Computed values

thermal ALD of molybdenum films on Mo(111) from MoCl4, with CH3OH as the second reactant, doses: 10 Pa for 2 s then 100 Pa for 10 s, with 5 s purges / a mean-field microkinetic model on r²SCAN+rVV10//rev-vdW-DF2 (worse than guessing on published processes) (remark: this model missed its lab check; saturation is unsure, as dense layers rebuild the surface; self-limited growth, with solid C favoured; not yet steady) / net Mo gain per ALD cycle at a substrate temperature of 400 °C 0.36 atoms/nm²